With PBE+D3, we obtain for a (1 1 0) slab of intermetallic AgCuAl2 (P4mm) (film thickness 4.0 Å) (remark: doubtful) a density of states within about 0.2 eV of the Fermi level of 0.377 states/eV per atom.

Calculations on a neutral V_O center (site 4 of 4) in barium hafnium lead oxide Ba3HfPb2O9 (P4/mmm) (30-atom supercell, referenced to the pure elements) with r²SCAN (remark: doubtful: two programs disagree under PBEsol) yield a formation energy of 4.32 eV.

With GGA-PBEsol, we obtain for Fe (Fm-3m) (remark: doubtful) a bulk modulus of 320 GPa. Measurements on Fe (bcc, Im-3m) find a bulk modulus of 168 GPa.

With PBE+rVV10L, we obtain for a Si_Sb center in CdSbS2Br (C2/m) (Si doping level: 25%) a net spin moment of the cell of 1 μB and a largest spin moment on one atom of 0.240 μB.

Calculations on an Ag_Na center in elpasolite K2NaAlF6 (1 out of 4) with GGA-PBE yield a substitution energy of 4.14 eV.

With HSE, we obtain for a (1 0 0) slab of Al2PAs (P-4m2) (film thickness 9.9 Å) a theoretical smallest direct gap of 1.807 eV.

Calculations on a (110) surface slab of gallium phosphide GaP (approx. thickness 8 Å, Sb instead of the outermost P) with HSE yield a theoretical smallest direct gap of 1.058 eV.

Calculations on the lithium iron nickel oxide Li2FeNiO4 (I-4m2) with PW91 yield a magnetic moment of 0.44 μB per atom.

With GGA-PBE, we obtain for Hf6ZrC7 (R-3m) a density of states within about 0.4 eV of the Fermi level of 0.151 states/eV per atom.

With r²SCAN+SOC, we obtain for the zirconium tungsten telluride ZrW3Te8 (Pm) a density of states within about 0.4 eV of the Fermi level of 0.430 states/eV per atom.

With HSEsol, we obtain for a neutral V_Sb center in yttrium gold antimonide Y3Au3Sb4 (I-43d) (supercell size: 40 atoms) (remark: doubtful) a theoretical widest gap near the Fermi level of 0.278 eV and a theoretical gap between filled and empty levels of 0.278 eV.

Calculations on a (10-10) slab of Hf2ZrCN2 (P-3m1) (film thickness 8.4 Å) with GGA-PBEsol yield a density of states within about 0.2 eV of the Fermi level of 0.315 states/eV per atom.

With GGA-PBEsol, we obtain for the (0001) surface of α-Ga2O3 (R-3c) (4.5 Å film) a surface energy of 1.19 J/m².

With GGA-PBEsol, we obtain for a (11-20) slab of tin germanide SnGe (R-3m) (6.5 Å slab, dangling bonds saturated with H) a surface energy relative to the bulk and H2 molecules of 0.303 J/m².

Calculations on Pb4TeS3 (Pm-3m) with SevenNet-l3i5 (machine-learned potential) (remark: doubtful: the cell and its end members may not have kept one structure) yield an energy of mixing from PbTe and PbS in the Fm-3m structure of 60.13 meV/atom.

With GGA-PBE, we obtain for Zn3STe2 (I-4m2) (remark: without LO-TO splitting) a highest zone-center phonon of 256 cm⁻¹.

With GGA-PBE, we obtain for a (0001) slab of 4H-Ge (P6_3/mmc) (13.4 Å slab, dangling bonds saturated with H) an electron affinity of 4.26 eV.

Calculations on a neutral V_S center in a sheet of SnSSe (supercell size: 36 atoms) with HSE06@PBE (remark: doubtful) yield an ionization energy of 5.94 eV.

With GGA-PBE, we obtain for a neutral V_K center in KBBF (KBe2BO3F2) (R32) (supercell size: 36 atoms) a mean outward shift of the defect site's first shell of neighbours of 0.178 Å and a largest shift of a host atom of 0.191 Å.

Calculations on a neutral V_Si center in calcium manganese silicide CaMnSi (P4/nmm) (supercell size: 24 atoms) with GGA-PBEsol yield a mean outward shift of the defect site's first shell of neighbours of -0.033 Å and a largest shift of a host atom of 0.067 Å.

With SevenNet-0 (machine-learned potential), we obtain for Ge2SnSiO8 (P1) a formation energy of -1.87 eV per atom.

With GGA-PBE, we obtain for a neutral Mo_i center in molybdenum phosphide MoP (Amm2) ((10-10) biaxial strain ε = +2%, 32-atom cell, P-rich limit) a formation energy of 7.89 eV.

With GGA-PBEsol, we obtain for a (1 0 0) slab of potassium gold germanide K3AuGe4 (Pmmn) (film thickness 13.1 Å) a surface energy of 0.33 J/m².

Calculations on the potassium lanthanum zirconium oxide KLaZr2O6 (I-42m) with r²SCAN yield an electron effective mass of 3.88 electron masses.

Calculations on a neutral V_Sb center (site 2 of 7) in gallium aluminum antimonide Ga4Al3Sb7 (Cm) (supercell size: 42 atoms) with GGA-PBEsol yield a mean outward shift of the defect site's first shell of neighbours of -0.555 Å and a largest shift of a host atom of 1.063 Å.

With HSE06@PBE, we obtain for the (110) surface of zinc-blende CdSe (F-43m) (8.8 Å film) a theoretical band gap of 2.11 eV. In experiments on bulk CdSe (zincblende, F-43m), the band gap is 1.7 eV (300 K).

With r²SCAN, we obtain for the titanium niobium oxide TiNbO4 (I-4m2) a magnetic moment of 0.13 μB per atom.

With r²SCAN, we obtain for a (0 0 1) slab of PbCl2-type BaI2 (film thickness 10.6 Å) an ionization energy of 6.92 eV.

With DFT-LDA, we obtain for a neutral Ge_Si center (site 2 of 4) in GeSi2N4 (Pm) (28-atom supercell, referenced to the pure elements) (remark: doubtful: it includes the strain energy of another functional's geometry) a formation energy of 2.59 eV.

Calculations on 3R-WS2 (R3m) with PBE+D3(BJ) yield a theoretical smallest direct gap of 1.929 eV. As measured, it has a smallest direct gap of 2.06 eV (3R, 77 K, A exciton transition energy, exciton binding not added).

Calculations on BiSb3Se3Te3 (Pm) with LAK (remark: doubtful: the gap is so narrow that the bands may be inverted) yield an electron effective mass of 0.21 electron masses.

Calculations on intermetallic MgLu2Ga (Fm-3m) with SCAN yield a density of states within about 0.2 eV of the Fermi level of 0.585 states/eV per atom and a mean Fermi velocity of 4.092 10⁵ m/s.